[HSE06] Au3Cu2 (C2/m), (001) surface, 13.4 Å film: average DOS within approximately ±0.2 eV of the Fermi level = 0.249 states/eV per atom
[HSE06] ordered Sc₂In₀.₅Al₀.₅ (P6̄m2): average DOS within approximately ±0.2 eV of the Fermi level = 0.991 states/eV per atom
[optPBE-vdW] Sn₂In₃PtY₃ (P6̄2m), (101̄0) slab, thickness t = 6.5 Å: average DOS within approximately ±0.2 eV of the Fermi level = 0.497 states/eV per atom
[BLYP] Sc2Ti2CBi2, (001) film, about 15 Å thick (on the ordered crystal's own axes), with Lu for the outermost Sc: average DOS within approximately ±0.2 eV of the Fermi level = 0.724 states/eV per atom
[LDA] InAg₃Au (R3m): average DOS within approximately ±0.2 eV of the Fermi level = 0.283 states/eV per atom
[r2SCAN+rVV10] cupric bromide (C2/m), sheet, 2 ML: average DOS within approximately ±0.2 eV of the Fermi level = 0.716 states/eV per atom
[r2SCAN+rVV10] Mn₂TaS₆ (C2/m), sheet, layer number N = 1: average DOS within approximately ±0.2 eV of the Fermi level = 0.356 states/eV per atom, spin polarisation of the electronic states near the Fermi level = -59.27 %, max. atomic spin moment m_s = 2.821 μ_B
[r2SCAN] AgAuHf, (110) film, ≈8 Å thick, Ag → Cd substitution at the outermost Ag sites: average DOS within approximately ±0.2 eV of the Fermi level = 0.628 states/eV per atom
[r2SCAN] Ag₅MgSr, (100) film, ≈7 Å thick, Ag → Li substitution at the outermost Ag sites: average DOS within approximately ±0.2 eV of the Fermi level = 0.471 states/eV per atom
[HSE06] IrMn₂Hf₃ (P4/mmm), (101) slab, thickness t = 12.0 Å: average DOS within approximately ±0.2 eV of the Fermi level = 0.228 states/eV per atom, spin polarisation of the electronic states near the Fermi level = 22.28 %, max. atomic spin moment m_s = 4.453 μ_B
[r2SCAN+rVV10] Cu₂NiMn (I4̄m2), (100) slab, thickness t = 5.4 Å (remark: doubtful): average DOS within approximately ±0.2 eV of the Fermi level = 0.476 states/eV per atom, spin polarisation of the electronic states near the Fermi level = -15.30 %
[HSE06] Pd₄LaGe₂ (P4₂/mnm), (001) slab, thickness t = 3.9 Å (remark: doubtful): average DOS within approximately ±0.2 eV of the Fermi level = 0.670 states/eV per atom
[PBEsol] RhIn4 (P4/mmm), (001) surface, 6.0 Å film: average DOS within approximately ±0.2 eV of the Fermi level = 0.944 states/eV per atom
[PBEsol] CaIn2Ga2 (I4/mmm), (100) surface, 9.1 Å film: average DOS within approximately ±0.2 eV of the Fermi level = 0.460 states/eV per atom
[PBEsol] InCu₃Ag₂ (Cm), (010) slab, thickness t = 6.1 Å: average DOS within approximately ±0.2 eV of the Fermi level = 0.334 states/eV per atom
[r2SCAN] Mo₄NbTa₂Ti (R3̄m), (112̄0) slab, thickness t = 4.5 Å: average DOS within approximately ±0.2 eV of the Fermi level = 1.270 states/eV per atom
[HSE06] AlAu₃Mn₂ (P4mm), (110) slab, thickness t = 9.5 Å: average DOS within approximately ±0.2 eV of the Fermi level = 0.289 states/eV per atom, spin polarisation of the electronic states near the Fermi level = -6.71 %, max. atomic spin moment m_s = 4.529 μ_B
[HSE06] MgHf4InN2 (P-6m2), (11-20) surface, 4.8 Å film: average DOS within approximately ±0.2 eV of the Fermi level = 0.595 states/eV per atom
[HSE06] InAg₄ (R3̄m), (101̄1) slab, thickness t = 7.7 Å: average DOS within approximately ±0.2 eV of the Fermi level = 0.298 states/eV per atom
[r2SCAN] Pd3AuIn (Cmcm), (100) surface, 6.9 Å film: average DOS within approximately ±0.2 eV of the Fermi level = 0.483 states/eV per atom
[r2SCAN] AlAg₂ (C2/c), (100) slab, thickness t = 3.5 Å: average DOS within approximately ±0.2 eV of the Fermi level = 0.501 states/eV per atom
[SOGGA] MgYRh4Sb2 (R-3m): average DOS within approximately ±0.2 eV of the Fermi level = 0.558 states/eV per atom
[HSE06] AgCoHf₄ (P4/mmm): average DOS within approximately ±0.2 eV of the Fermi level = 0.389 states/eV per atom, spin polarisation of the electronic states near the Fermi level = -32.26 %, max. atomic spin moment m_s = 1.641 μ_B
[optB88-vdW] ordered W₀.₅Mo₀.₅Ge (P6̄m2), (112̄0) slab, thickness t = 7.9 Å: average DOS within approximately ±0.2 eV of the Fermi level = 0.334 states/eV per atom
[HSE06] platinum: average DOS within approximately ±0.2 eV of the Fermi level = 1.425 states/eV per atom, ⟨v_F⟩ = 5.042 10⁵ m/s
[HSE06] Sn₄CoFe (I422), (100) slab, thickness t = 9.5 Å (remark: doubtful: the cells may be in different spin or electronic states, so their differences needn't come from the stated change): average DOS within approximately ±0.2 eV of the Fermi level = 0.354 states/eV per atom, spin polarisation of the electronic states near the Fermi level = -6.20 %, max. atomic spin moment m_s = 2.902 μ_B
[PBEsol] Rh₂Mg₂Si (P4/mbm): average DOS within approximately ±0.2 eV of the Fermi level = 0.457 states/eV per atom, modulus of rigidity (Hill average) = 53.34 GPa, VRH Young's modulus = 140.6 GPa, C11 = 221.2 GPa, C12 = 169.6 GPa, C13 = 63.24 GPa
[r2SCAN] FeCo4Ni8 (C2/m), (001) surface, 10.1 Å film: average DOS within approximately ±0.2 eV of the Fermi level = 0.882 states/eV per atom, spin polarisation of the electronic states near the Fermi level = -65.04 %, max. atomic spin moment m_s = 3.044 μ_B
[PBEsol] Ir₆VTi₅ (Immm), (001) slab, thickness t = 6.1 Å: average DOS within approximately ±0.2 eV of the Fermi level = 1.142 states/eV per atom
[PBEsol] GaPdNb (I4mm), (110) slab, thickness t = 10.2 Å: average DOS within approximately ±0.2 eV of the Fermi level = 0.593 states/eV per atom
[HISS+SOC] Al₃RuNb₂, (10-10) film, ca. 13 Å thick, in the ordered crystal's own setting, outermost Al sites occupied by Ge: average DOS within approximately ±0.2 eV of the Fermi level = 0.442 states/eV per atom
[PBEsol] TlMg₂ (P6̄2m), (101̄0) slab, thickness t = 14.1 Å (remark: doubtful): average DOS within approximately ±0.2 eV of the Fermi level = 0.374 states/eV per atom